DFT results

## ZrTaCo6Al4 (Pmm2, orthorhombic)
PET-OMat-S (machine-learned potential) results
min. optical phonon freq. at Γ (imag. as negative): 110.9 1/cm

## Pt8Ga2Te (P4/mmm, tetragonal)
SevenNet-0 (machine-learned potential) results
min. optical phonon freq. at Γ (imag. as negative): 23.13 1/cm

## ZrS2, two-dimensional crystal, both in-plane lattice constants changed by +2%
DFT (r2SCAN) results
min. optical phonon freq. at Γ (imag. as negative): 148.4 1/cm

## fluorite-type PtGa2 (Fm-3m, cubic)
DFT (r2SCAN) results
min. optical phonon freq. at Γ (imag. as negative): 163.4 1/cm

## SnSi3 (Fmm2, orthorhombic), +1.5% biaxial strain parallel to (010), zero out-of-plane strain
DFT (PBE) results
min. optical phonon freq. at Γ (imag. as negative): 99.46 1/cm

## orthorhombic perovskite BaTiO3, under uniaxial strain of +1.5% in the [001] direction, other dimensions fixed
DFT (PBEsol) results
min. optical phonon freq. at Γ (imag. as negative): -43.27 1/cm
average high-frequency dielectric constant: 5.857
directionally averaged long-wavelength refractive index: 2.420
experimental value: unstrained BaTiO3 (P4mm): electronic permittivity 5.8 (from n squared); unstrained BaTiO3 (orthorhombic, Amm2): refractive index 2.395 (at 589 nm, least principal value)

## CdI2-type NiO2
PBE+D3(BJ) results
min. optical phonon freq. at Γ (imag. as negative): 480.6 1/cm

## PdP2 (C2/c, monoclinic)
DFT (PBEsol) results
min. optical phonon freq. at Γ (imag. as negative): 117.9 1/cm

## Zr2PtNiSi4 (Pm, monoclinic)
PET-OMat-S (machine-learned potential) results
min. optical phonon freq. at Γ (imag. as negative): 88.53 1/cm

## ScCdInO4 (R3m, rhombohedral), pressurized to 10 GPa
DFT (PBEsol) results
min. optical phonon freq. at Γ (imag. as negative): 45.61 1/cm
average high-frequency dielectric constant: 4.841
directionally averaged long-wavelength refractive index: 2.200

## KCu2AuO2 (Imm2, orthorhombic)
MACE-MPA-0 (machine-learned potential) results
min. optical phonon freq. at Γ (imag. as negative): -66.00 1/cm

## trigonal Se
DFT (LDA) results
min. optical phonon freq. at Γ (imag. as negative): 135.2 1/cm

## Zn2SSe (P-4m2), +2.4% uniaxial strain along [001], other dimensions held
DFT (PBE) results
min. optical phonon freq. at Γ (imag. as negative): 80.00 1/cm
average high-frequency dielectric constant: 6.679
directionally averaged long-wavelength refractive index: 2.584

## cubic LaAlO3 (Pm-3m)
DFT (PBEsol) results
min. optical phonon freq. at Γ (imag. as negative): 150.7 1/cm

## Cd2STe (P3m1, trigonal), +1.5% (0001) biaxial strain
PET-OMAD-S (machine-learned potential) results
min. optical phonon freq. at Γ (imag. as negative): 32.12 1/cm

## Sr2SnPbO6 (P4/mmm, tetragonal)
SevenNet-0 (machine-learned potential) results
min. optical phonon freq. at Γ (imag. as negative): -85.38 1/cm

## MoOs2Al (Fm-3m), on the lattice of MoFe2Al
DFT (LDA) results
min. optical phonon freq. at Γ (imag. as negative): 252.9 1/cm

## In2GaSb3 (I-4m2, tetragonal)
PET-OMAD-S (machine-learned potential) results
min. optical phonon freq. at Γ (imag. as negative): 44.30 1/cm

## CaLu2FeO6 (R-3)
MACE-MPA-0 (machine-learned potential) results
min. optical phonon freq. at Γ (imag. as negative): 123.6 1/cm

## corundum (Al2O3), pressurized to 15 GPa
DFT (PBEsol) results
min. optical phonon freq. at Γ (imag. as negative): 327.7 1/cm
average high-frequency dielectric constant: 3.205
experimental value: Al2O3 (R-3c) at ambient pressure: electronic permittivity 3.1 (single crystal, 300 K)

## LaBiGa2O6 (I-42m, tetragonal)
SevenNet-l3i5 (machine-learned potential) results
min. optical phonon freq. at Γ (imag. as negative): -165.7 1/cm

## LaRu2Si2 (I4/mmm, tetragonal)
DFT (PBEsol) results
min. optical phonon freq. at Γ (imag. as negative): 124.2 1/cm

## wurtzite MgO (P63mc, hexagonal), -1.5% (11-20) biaxial strain
vdW-DF results
min. optical phonon freq. at Γ (imag. as negative): 189.7 1/cm

## antiperovskite Y3InC
DFT (PBEsol) results
min. optical phonon freq. at Γ (imag. as negative): 99.86 1/cm